Within RPBE at r2SCAN's lattice, the lanthanum-nitrogen pair (La_Hf–N_O) in ferroelectric orthorhombic HfO2 (charge 0, at a 4-fold site of O, C1 symmetry, local vibrational mode: the only one, mainly a stretch of O-N) (remark: its lab check passed, but had no case like this; the structure may be metastable in r2SCAN; may lie within the host's longitudinal optical band) is found to have a wave number within the harmonic approximation of 783 cm-1.
Within PBEsol at r2SCAN's lattice, the silicon-oxygen pair (Si_In–O_i) in cubic In2O3 (charge -1, C1 symmetry, local vibrational mode: the highest of 6 found about its light atoms, mainly a stretch of Si-O) (remark: its lab check passed, but had no case like this; further local modes may be missing) is found to have a wave number within the harmonic approximation of 929 cm-1.
The band of the Si-H stretch of SiH3 bonded to Si (the higher in wavenumber of 2 such; 2 modes per cell) at the reacting site after the step Si2H6(g) → Si2H5* + H* (at the two atoms of one dimer (bare Si and bare Si)) on clean Si0.5Ge0.5(001)-2×1 (2.5 nm² cell) was studied in DFT (PBEsol) (remark: the product may have lower forms), where its intensity-weighted harmonic frequency ΣI_iω_i/ΣI_i equals 2134 cm-1.
Within rev-vdW-DF2, the band of the antisymmetric Si-C stretch of CH3 bonded to Si (mixed with the rock of CH3 bonded to Si; 2 modes per cell) at the reacting site after the step N-H* + SiMe3Cl → N-SiMe3* + HCl on β-Si3N4(0001) with 6.0 NH2 and 6.0 NH per nm² (1.5 nm² cell) (remark: such values missed their lab check in r2SCAN+rVV10; the product may have lower forms; less sure, as it couples to atoms that were held) is found to have an intensity-weighted harmonic frequency ΣI_iω_i/ΣI_i of 673 cm-1.
Within r2SCAN+rVV10, the band of the bend of OH bonded to Ga (the higher in wavenumber of 2 such; one mode per cell) at the reacting site before the step O-H* + O-ZnEt* → (O)2Zn* + C2H6 (earlier: ZnEt2 binds at O-H and loses Et as C2H6) on a-InGaZnO4 (6.9 OH/nm²) (1.2 nm² cell) (remark: such values missed their lab check in r2SCAN+rVV10; one small patch, and a learned potential made the glass) is found to have a wave number (harmonic) of 972 cm-1 and a harmonic freq. (deuterated, H → D) of 725 cm-1.
The band of the Al-O stretch of OH bonded to two Al (2 modes per cell) at the reacting site after the step O-SiMe3* + ZnEt2 → O-ZnEt* + SiMe3Et (earlier: SiMe3(NMe2) binds at O-H and loses NMe2 as HNMe2) on hydroxylated (0001) surface of α-Al2O3 at a bridging OH coverage of 15.3 nm⁻² (1.4 nm² cell) was studied in rev-vdW-DF2 (remark: such values missed their lab check in r2SCAN+rVV10; the product may have lower forms; less sure, as it couples to atoms that were held), where its intensity-weighted harmonic frequency ΣI_iω_i/ΣI_i equals 646 cm-1.
The oxygen-oxygen pair (O_i–O_i) in hexagonal La2O3 (P-3m1, no. 164) (charge -2, at a 6-fold site of O, C1 symmetry, local vibrational mode: the 3rd highest of 6) was studied in HSE06 at r2SCAN's lattice (remark: its lab check passed, but had no case like this; may lie within the host's longitudinal optical band), where its harmonic mode frequency ω (70-site supercell, Brillouin zone sampled at one point) equals 606 cm-1.
The band of the Si-O stretch of OH bonded to Si (3 modes per cell) at the reacting site before the step O-H* + O-Hf(OH)3* → (O)2Hf(OH)2* + H2O (earlier: HfCl4 binds at O-H and loses Cl as HCl, then H2O replaces the grafted group's Cl with OH, releasing HCl (three times)) on a-SiO2 (4.1 OH/nm²) (1.5 nm² cell) was studied in r2SCAN+rVV10 (remark: such values missed their lab check in r2SCAN+rVV10; one small patch, and a learned potential made the glass), where its intensity-weighted harmonic frequency ΣI_iω_i/ΣI_i equals 973 cm-1 and its harmonic freq. (deuterated, H → D) equals 986 cm-1.
Within PBEsol at r2SCAN's lattice, F on O's site next to Si on Ge's site in rutile GeO2 (P42/mnm) (charge +1, C2v symmetry, local vibrational mode: the 2nd highest of 2, in a phonon gap) (remark: its lab check passed, but had no case like this; may lie within the host's longitudinal optical band) is found to have a wave number within the harmonic approximation of 473 cm-1.
Within r2SCAN+rVV10, a gain peak (mostly the C-H stretch of CH bonded to two C and N) in the infrared difference spectrum (after less before, reacting groups only, field normal to the surface, 20 cm-1 line width) of the step SiH3(NiPr2) → SiH3* + NiPr2* on bare ruthenium (0001) substrate (1.0 nm² cell) (remark: such values missed their lab check in r2SCAN+rVV10; the product may have lower forms) is found to have a wave number (harmonic) of 2691 cm-1.
The band of the symmetric C-H stretch of CH2 bonded to C and N (3 modes per cell) at the reacting site after the step Si-H* + Hf(NEt2)4 → Si-Hf(NEt2)3* + HNEt2 on dimerized Si(100) slab (2×1 reconstruction, one terminal H per dimer atom) (1.2 nm² cell) was studied in r2SCAN+rVV10 (remark: the product may have lower forms), where its intensity-weighted harmonic frequency ΣI_iω_i/ΣI_i equals 2930 cm-1, its ν_anh (Morse estimate) equals 2792 cm-1 and its harmonic freq. (deuterated, H → D) equals 2130 cm-1.
The band of the symmetric C-H stretch of CH3 bonded to Si (3 modes per cell) at the reacting site before the step SiMe3* → SiMe2* + Me* (earlier: SiMe3(NMe2) dissociates at its bond to NMe2) on bare aluminum (111) substrate (1.1 nm² cell) was studied in r2SCAN+rVV10 (remark: such values missed their lab check in r2SCAN+rVV10), where its intensity-weighted harmonic frequency ΣI_iω_i/ΣI_i equals 3001 cm-1, its ν_anh (Morse estimate) equals 2870 cm-1 and its harmonic freq. (deuterated, H → D) equals 2155 cm-1.